According to RPBE//rev-vdW-DF2, the reaction H2O* + F* → HF* + OH* on Si-terminated tetragonal WSi2(112) (remark: the surface itself rearranges) has a barrier height from the separately adsorbed reactants of 0.69 eV.
At the optB88-vdW//rev-vdW-DF2 level, the step in which adsorbed (CH3)3CNH and adsorbed O react to give adsorbed (CH3)3CN and adsorbed OH on Mo(110) (remark: the same calculation in rev-vdW-DF2 missed its lab check) shows a barrier height from the separately adsorbed reactants of 0.97 eV.
At the optB88-vdW//rev-vdW-DF2 level, the formation of MoF4* and HF* from MoF5* and H* on Si-terminated MoSi2(10-11) (hexagonal phase) (remark: the same calculation in rev-vdW-DF2 missed its lab check; the surface itself rearranges) shows a barrier height from the separately adsorbed reactants of 1.77 eV.
According to optB88-vdW//rev-vdW-DF2, the reaction Ru(dmbd)* + O* → Ru(CH3C(CH)C(CH2)CH3)* + OH* on Ru(10-11) (dmbd: 2,3-dimethylbutadiene) (remark: the same calculation in rev-vdW-DF2 missed its lab check) has a barrier height from the separately adsorbed reactants of 1.60 eV.
At the r²SCAN+rVV10//rev-vdW-DF2 level, the step in which adsorbed CHCHCHCCHC and adsorbed O react to give adsorbed CCHCHCCHC and adsorbed OH on Rh(111) (remark: the same calculation in rev-vdW-DF2 missed its lab check; the slab's lower magnetic state isn't used) shows a barrier height from the separately adsorbed reactants of 1.43 eV.
According to rev-vdW-DF2, the Langmuir–Hinshelwood step acac(a) + NH3(a) → Hacac(a) + NH2(a) over Ir(111) (Hacac: acetylacetone (enol), acac: acetylacetonate) (remark: this method missed its lab check) has a barrier height from the separately adsorbed reactants of 1.02 eV.
According to RPBE//rev-vdW-DF2, the reaction TiI4* + Si* → TiI3* + SiI* on Si/Ti-terminated C54-TiSi2(131) (axes a < b < c) (remark: close to its periodic image, so may depend on the cell's size) has a barrier height from the separately adsorbed reactants of 1.06 eV.
According to rev-vdW-DF2, the reaction CuCl* + Si* → Cu* + SiCl* on Cu(111) (remark: this method missed its lab check; the saddle is only one stage's, and another may be higher; a lower minimum lies just before the saddle; DFT didn't follow the whole path; the top lies below the separated reactants or products) has a barrier height from the separately adsorbed reactants of -0.09 eV.
At the r²SCAN+rVV10//rev-vdW-DF2 level, the Al-terminated γ-TiAl(110) surface reaction TiF4* + Al(N(CH3)2)3* → TiF3* + Al(N(CH3)2)3F* (remark: the same calculation in rev-vdW-DF2 missed its lab check; the slab's lower magnetic state isn't used) shows a barrier height from the separately adsorbed reactants of 1.32 eV.
According to r²SCAN+rVV10//rev-vdW-DF2, the reaction MoO2Cl2* + Si* → MoO2Cl* + SiCl* on Si-terminated Mo3Si(110) (remark: the same calculation in rev-vdW-DF2 missed its lab check; the barrier may be too low, as DFT didn't follow the whole path) has a barrier height from the separately adsorbed reactants of 0.79 eV.
According to r²SCAN+rVV10//rev-vdW-DF2, the reaction Si3H8* + Cl* → SiH3SiH2SiH2* + HCl* on Si-terminated NiSi2(111) (remark: the same calculation in rev-vdW-DF2 missed its lab check) has a barrier height from the separately adsorbed reactants of 1.55 eV.
According to rev-vdW-DF2, the surface reaction TaCl5(ads) + AlI3(ads) → AlClI3(ads) + TaCl4(ads) on Al-terminated Al3Ta(110) (remark: this method missed its lab check; the path may rise further; a much lower path may exist; only an estimate, as no saddle converged; further bonds break past the saddle) has a barrier height from the separately adsorbed reactants of 1.45 eV.
According to RPBE//rev-vdW-DF2, NH3* + O* → NH2* + OH* on Ru/Si-terminated CsCl-type RuSi(110) has a barrier height from the separately adsorbed reactants of 0.78 eV.
According to RPBE//rev-vdW-DF2, the reaction TiCpCl3* + AlH3* → TiCpCl2* + AlH3Cl* on Al-terminated Al3Ti(110) (remark: only an estimate, as no saddle converged) has a barrier height from the separately adsorbed reactants of 0.77 eV.
At the r²SCAN+rVV10//rev-vdW-DF2 level, the reaction Co(tmeda)Cl2* + AlH(CH3)2* → Co(tmeda)Cl* + AlH(CH3)2Cl* on Al/Co-terminated CoAl(110) (tmeda: tetramethylethylenediamine) (remark: the same calculation in rev-vdW-DF2 missed its lab check; the energy of spin polarization is rev-vdW-DF2's; may be too high, as its change with spin is borrowed; only an estimate, as no saddle converged; the slab's lower magnetic state isn't used; further bonds break past the saddle) shows a barrier height from the separately adsorbed reactants of 0.13 eV.
At the optB88-vdW//rev-vdW-DF2 level, the reaction Ru(Cp)* + H* → Ru* + CpH* on Al-terminated RuAl(100) (remark: the same calculation in rev-vdW-DF2 missed its lab check; the path may rise further; only an estimate, as no saddle converged) shows a barrier height from the separately adsorbed reactants of 2.57 eV.
At the rev-vdW-DF2 level, the reaction RhCl* + H* → Rh* + HCl* on Si-terminated MnP-type RhSi(011) (axes b < a < c) (remark: this method missed its lab check) shows a barrier height from the separately adsorbed reactants of 1.40 eV.
According to optB88-vdW//rev-vdW-DF2, the conversion of adsorbed AlI3 and adsorbed CuCl into adsorbed AlClI3 and adsorbed Cu on Al-terminated θ-CuAl2(001) (remark: the same calculation in rev-vdW-DF2 missed its lab check; further bonds break past the saddle; the top lies below the separated reactants or products) has a barrier height from the separately adsorbed reactants of 0.12 eV.
According to optB88-vdW//rev-vdW-DF2, the reaction Ti(N(CH3)2)2Cl2* + H* → Ti(N(CH3)2)Cl2* + HN(CH3)2* on N/Ti-terminated TiN(100) (remark: the same calculation in rev-vdW-DF2 missed its lab check; the saddle is only one stage's, and another may be higher; DFT didn't follow the whole path) has a barrier height from the separately adsorbed reactants of 1.48 eV.